First-principles data

According to PBE0-D3(BJ) on r2SCAN+rVV10 geometries, the reaction Si-N + HF → Si-F + H-N of one molecule with one Si-N bond in hydrogenated silicon nitride glass (SiN:H, H atomic fraction 20%) represented by Si44N62H26 (at one 1.86 Å bond selected for low product energy, attacked Si coordinated by 4 N, leaving N by 3 Si, Si–N–Si angles of 120° and 128° to the breaking bond) (remark: barely checked against measurements; the glass is a bond-switching model; probably about 0.2 eV too low, to judge by coupled cluster on molecules) has a transition-state energy (relative to the free gas and the empty glass) of 0.87 eV and an activation barrier (from the molecule's lowest state beside the bond) of 0.71 eV.
According to rev-vdW-DF2//r2SCAN+rVV10, the reaction O-H* + Hf(MeCp)2Me2 → O-Hf(MeCp)2Me* + CH4 (Hf(MeCp)2Me2 = dimethylbis(methylcyclopentadienyl)hafnium) at a full inhibitor layer of butanethiol (bound by BuSH + OH* → C4H9S* + H2O; 3.3 per nm²) on a-HfO2 with an OH site density of 6.7 sites/nm² (A = 1.19 nm² per cell) (remark: not checked against measurements; a surface atom is drawn up, over an unknown barrier; an unconfirmed saddle; one patch of a glass that a learned potential made) has a transition-state energy (relative to the separated reactants) of 1.43 eV, an activation barrier (from the adsorbed state) of 2.16 eV and a shift of the transition-state energy by the inhibitor (inhibited less uninhibited surface, each at its best site) of 1.71 eV.
At the rev-vdW-DF2//r2SCAN+rVV10 level, the reaction MoOF4 → MoOF3* + F* (with one of the surface's OH pulled off it and onto the Mo) on a-Al2O3 with an OH site density of 7.2 sites/nm² (A = 1.11 nm² per cell) (remark: r2SCAN+rVV10 missed its lab check on barriers; one patch of a glass that a learned potential made; the slab has a lower form) shows a transition-state energy (relative to the separated reactants) of -0.44 eV.
At the ωB97M-V//r2SCAN+rVV10 level, the reaction N-H* + RuCp2 → N-Ru(C5H5)* + CpH (RuCp2 = bis(cyclopentadienyl)ruthenium) at a full inhibitor layer of acetic acid (bound by AcOH + NH2* → C2H3O2* + NH3; 4.3 per nm²) on amorphous Si3N4 with 4.3 NH2 and 4.3 NH per nm² (1.16 nm² cell) (remark: not checked against measurements; its edge-sharing tetrahedra may be unusually reactive; one patch of a glass that a learned potential made; the slab has a lower form) shows a transition-state energy (relative to the separated reactants) of 2.76 eV, an activation barrier (from the adsorbed state) of 3.63 eV, a shift of the transition-state energy by the inhibitor (inhibited less uninhibited surface, each at its best site) of 0.64 eV, a reaction energy (from the separated reactants to the adsorbed products) of 1.67 eV and a reaction energy (from the separated reactants to the separated products) of 3.02 eV.
At the optB88-vdW//r2SCAN+rVV10 level, the reaction O-[C3H9Si]* + MoCl5 → O-MoCl4* + [C3H9Si]Cl at a full inhibitor layer of (dimethylamino)trimethylsilane (bound by SiMe3(NMe2) + H* → SiC3H9* + C2H7N; 3.4 per nm²) on amorphous TiO2 with 4.1 OH per nm² (1.46 nm² cell) (remark: not checked against measurements; a surface atom is drawn up, over an unknown barrier; an unconfirmed saddle; one patch of a glass that a learned potential made; other bonds change too) shows a transition-state energy (relative to the separated reactants) of 0.24 eV and an activation barrier (from the adsorbed state) of 0.95 eV.
At the r2SCAN on r2SCAN+rVV10 geometries level, the reaction B-O + NH3 → B-NH2 + H-O of one molecule with one B-O bond in Si30B8O72 model of borosilicate glass with four B for every 15 Si (one typical site, d(B–O) = 1.36 Å, ∠B–O–Si = 125°, attacked B coordination 3 O, leaving O coordination 1 B + 1 Si) (remark: barely checked against measurements; the glass is a bond-switching model; probably about 0.2 eV too low, to judge by coupled cluster on molecules) shows a transition-state energy (relative to the free gas and the empty glass) of 1.01 eV and an activation barrier (from the molecule's lowest state beside the bond) of 1.69 eV.
According to r2SCAN+rVV10, the reaction Ru(acac)2(CO)2 → Ru(acac)2(CO)* + CO (Ru(acac)2(CO)2 = bis(acetylacetonato)dicarbonylruthenium) at a full inhibitor layer of (dimethylamino)trimethylsilane (bound by SiMe3(NMe2) + H* → SiC3H9* + C2H7N; 2.8 per nm²), less one molecule per cell, on a-SiO2 with an OH site density of 4.1 sites/nm² (A = 1.45 nm² per cell) (remark: not checked against measurements; an unconfirmed saddle; one patch of a glass that a learned potential made; the slab has a lower form) has a transition-state energy (relative to the separated reactants) of 1.36 eV and a shift of the transition-state energy by the inhibitor (inhibited less uninhibited surface, each at its best site) of 0.55 eV.
At the r2SCAN+rVV10 level, the reaction [C4H7O]* + Hf(NMe2)4 → NMe2* + [C4H7O]Hf(NMe2)3* (Hf(NMe2)4 = tetrakis(dimethylamido)hafnium) at a full inhibitor layer of butanal (bound by butanal → C4H7O* + ½ H2; 4.0 per nm²), less one molecule per cell, on bare W(110) (1.48 nm² cell) (remark: not checked against measurements) shows a transition-state energy (relative to the separated reactants) of 0.26 eV, an activation barrier (from the adsorbed state) of 1.44 eV and a reaction energy (from the separated reactants to the adsorbed products) of -0.83 eV.
According to rev-vdW-DF2 on r2SCAN+rVV10 geometries, the reaction Si-O + HF → Si-F + H-O of one molecule with one Si-O bond in PSG with a 1:8 P:Si atomic ratio (modeled as Si32P4O74) (mean of representative bonds, n = 3) (remark: barely checked against measurements; the glass is a bond-switching model; probably about 0.2 eV too low, to judge by coupled cluster on molecules; at some sites a higher saddle may lie on the way) has a transition-state energy (relative to the free gas and the empty glass) of 1.15 eV and an activation barrier (from the molecule's lowest state beside the bond) of 1.59 eV.
According to optB88-vdW//r2SCAN+rVV10, the reaction MoCl5 → MoCl4* + Cl* at a full inhibitor layer of aniline (bound by aniline + OH* → C6H6N* + H2O; 3.9 per nm²) on a-Ta2O5 with an OH site density of 4.7 sites/nm² (A = 1.27 nm² per cell) (remark: not checked against measurements; from a constrained structure, not a true saddle; its electronic state is in doubt; one patch of a glass that a learned potential made; the constraint may raise the top; the slab has a lower form) has a transition-state energy (relative to the separated reactants) of 1.33 eV.
According to PBE0-D3(BJ) on r2SCAN+rVV10 geometries, the reaction Si-O + H2 → Si-H + H-O of one molecule with one Si-O bond in carbon-doped oxide (SiCOH) with one CH3 per Si (amorphous Si22C22O33H66 model) (single site chosen for a low-energy transition state: bond length 1.63 Å, Si under attack with 3 O and 1 C neighbors, departing O with 2 Si neighbors and a bond angle of 132°) (remark: barely checked against measurements; the glass is a bond-switching model; probably about 0.2 eV too low, to judge by coupled cluster on molecules) has a transition-state energy (relative to the free gas and the empty glass) of 2.39 eV and an activation barrier (from the molecule's lowest state beside the bond) of 2.51 eV.
According to r2SCAN+rVV10, the reaction Si-O + HF → Si-F + H-O of one molecule with one Si-O bond in Si27C18O45H54 model of organosilicate glass (SiCOH) with a methyl-to-silicon ratio of 2:3 (attack at the Si of one SiO3C1 unit, 1.63 Å bond taken as typical, leaving O shared by 2 Si with a bridging angle of 145°) (remark: barely checked against measurements; the glass is a bond-switching model; probably about 0.2 eV too low, to judge by coupled cluster on molecules) has a transition-state energy (relative to the free gas and the empty glass) of 0.91 eV and an activation barrier (from the molecule's lowest state beside the bond) of 1.32 eV.
At the optB88-vdW//r2SCAN+rVV10 level, the reaction Ta(NMe2)5 → C10H29N5Ta* + H* (by C-H scission; Ta(NMe2)5 = pentakis(dimethylamido)tantalum) at a full inhibitor layer of acetylacetone (enol) (bound by Hacac → C5H7O2* + ½ H2; 2.7 per nm²), less one molecule per cell, on pristine Cu(111) (A = 1.48 nm² per cell) (remark: not checked against measurements; an unconfirmed saddle; the inhibitors move aside, over an unknown barrier) shows a transition-state energy (relative to the separated reactants) of -0.55 eV, an activation barrier (from the adsorbed state) of 0.65 eV and a shift of the transition-state energy by the inhibitor (inhibited less uninhibited surface, each at its best site) of 0.03 eV.
According to optB88-vdW//r2SCAN+rVV10, the reaction Hf(NMe2)4 → C8H23HfN4* + H* (by C-H scission; Hf(NMe2)4 = tetrakis(dimethylamido)hafnium) at a full inhibitor layer of hexanethiol (bound by HexSH → C6H13S* + ½ H2; 5.7 per nm²) on pristine Ru(0001) (A = 1.57 nm² per cell) (remark: not checked against measurements; from a constrained structure, not a true saddle) has a transition-state energy (relative to the separated reactants) of 7.09 eV, an activation barrier (from the adsorbed state) of 7.76 eV and a shift of the transition-state energy by the inhibitor (inhibited less uninhibited surface, each at its best site) of 9.81 eV.
According to HSE06-D3(BJ)//r2SCAN+rVV10, the reaction Ru(tmm)(CO)3 → Ru(tmm)(CO)2* + CO (Ru(tmm)(CO)3 = tricarbonyl(trimethylenemethane)ruthenium) at a full inhibitor layer of aniline (bound by aniline + OH* → C6H6N* + H2O; 4.2 per nm²) on Cu2O(100) with 5.6×10¹⁴ cm⁻² bridging OH (copper native oxide model) (A = 1.43 nm² per cell) (remark: not checked against measurements; from a constrained structure, not a true saddle) has a transition-state energy (relative to the separated reactants) of 4.04 eV, an activation barrier (from the adsorbed state) of 4.57 eV and a shift of the transition-state energy by the inhibitor (inhibited less uninhibited surface, each at its best site) of 3.01 eV.
At the r2SCAN+rVV10 level, the reaction O-H* + Ru(tmm)(CO)3 → O-Ru(CO)3(tmm·H)* (Ru(tmm)(CO)3 = tricarbonyl(trimethylenemethane)ruthenium) at a full inhibitor layer of aniline (bound by aniline + OH* → C6H6N* + H2O; 2.3 per nm²), less one molecule per cell, on hydroxylated m-ZrO2(-111), bridging OH coverage 4.5 nm⁻² (A = 1.33 nm² per cell) (remark: not checked against measurements; other bonds change too) shows a transition-state energy (relative to the separated reactants) of 0.11 eV, an activation barrier (from the adsorbed state) of 1.09 eV, a shift of the transition-state energy by the inhibitor (inhibited less uninhibited surface, each at its best site) of -0.11 eV and a reaction energy (from the separated reactants to the adsorbed products) of -0.19 eV.
At the r2SCAN+rVV10 level, the reaction Si-H + H2O → Si-OH + H2 of one molecule with one Si-H bond in hydrogenated silicon-rich silicon nitride (SRN, a-SiN:H, H atomic fraction 13%) represented by Si52N56H16 (mean of representative bonds, n = 3) (remark: barely checked against measurements; the glass is a bond-switching model; probably about 0.2 eV too low, to judge by coupled cluster on molecules) shows a transition-state energy (relative to the free gas and the empty glass) of 1.36 eV and an activation barrier (from the molecule's lowest state beside the bond) of 1.85 eV.
At the r2SCAN+rVV10 level, the reaction Si-O + H2O → Si-OH + H-O of one molecule with one Si-O bond in amorphous Si4O5N2 (at one 1.65 Å bond picked for a low transition state, with the attacked Si bonded to 2 O and 2 N, and the leaving O to 2 Si at an angle of 91° to the bond) (remark: barely checked against measurements; a learned potential made the glass; probably about 0.2 eV too low, to judge by coupled cluster on molecules; the highest of 2 saddles) shows a transition-state energy (relative to the free gas and the empty glass) of -0.06 eV and an activation barrier (from the molecule's lowest state beside the bond) of 0.26 eV.
According to r2SCAN+rVV10, the reaction N-H* + RuO4 → N* and (RuO4·H)* on TiN(111), with a full layer of NH in the places of the next N (0.93 nm² cell) (remark: this method missed its lab check on barriers) has a transition-state energy (relative to the separated reactants) of -2.32 eV.
According to r2SCAN+rVV10, the reaction Mo(PhEt)2 → C16H19Mo* + H* (by C-H scission; Mo(PhEt)2 = bis(ethylbenzene)molybdenum) at a full inhibitor layer of bis(dimethylamino)dimethylsilane (bound by SiMe2(NMe2)2 → SiC6H17N2* + ½ H2; 2.0 per nm²), less one molecule per cell, on pristine Mo(110) (A = 1.54 nm² per cell) (remark: not checked against measurements; a spectator ligand has slipped on or left its metal; a structure isn't fully relaxed) has a transition-state energy (relative to the separated reactants) of -1.85 eV, a shift of the transition-state energy by the inhibitor (inhibited less uninhibited surface, each at its best site) of 1.68 eV and a reaction energy (from the separated reactants to the adsorbed products) of -2.34 eV.
At the optB88-vdW//r2SCAN+rVV10 level, the reaction HfCl4 → HfCl3* + Cl* on (0001) facet of wurtzite-type ZnO bearing 5.6 bridging hydroxyl (OH) groups per square nanometer (A = 1.08 nm² per cell) (remark: r2SCAN+rVV10 missed its lab check on barriers; the polar slab has an unscreened field) shows a transition-state energy (relative to the separated reactants) of -3.07 eV.
At the r2SCAN on r2SCAN+rVV10 geometries level, the reaction Si-O + H2O → Si-OH + H-O of one molecule with one Si-O bond in glassy CaMgSi2O6 (for one 1.7 Å Si–O bond chosen for its low-energy transition state, attacked Si coordinated by 5 O, leaving O by 2 Si, Si–O–Si angle 126°) (remark: barely checked against measurements; a learned potential made the glass; other bonds change too; probably about 0.2 eV too low, to judge by coupled cluster on molecules; the search is unsure in glasses with a metal) shows a transition-state energy (relative to the free gas and the empty glass) of -0.02 eV.
According to rev-vdW-DF2 on r2SCAN+rVV10 geometries, the reaction P-O + NH3 → P-NH2 + H-O of one molecule with one P-O bond in borophosphosilicate glass with three B and two P to 14 Si (modelled as Si28B6P4O75) (at one 1.56 Å bond picked as typical, with the attacked P bonded to 4 O, and the leaving O to 1 P and 1 Si at an angle of 151° to the bond) (remark: barely checked against measurements; the glass is a bond-switching model; probably about 0.2 eV too low, to judge by coupled cluster on molecules; the highest of 2 saddles; the H passes by way of another atom; a higher saddle may lie on the way) has a transition-state energy (relative to the free gas and the empty glass) of 1.41 eV and an activation barrier (from the molecule's lowest state beside the bond) of 1.72 eV.
At the r2SCAN+rVV10 level, the reaction SiMe3(NMe2) → C5H14NSi* + H* (by C-H scission; SiMe3(NMe2) = (dimethylamino)trimethylsilane) on amorphous-like RuO2 layer on Ru(0001) with 3.8 surface OH per nm² (modelling Ru's native oxide) (A = 1.57 nm² per cell) (remark: this method missed its lab check on barriers; one patch of a glass that a learned potential made) shows a transition-state energy (relative to the separated reactants) of -0.26 eV.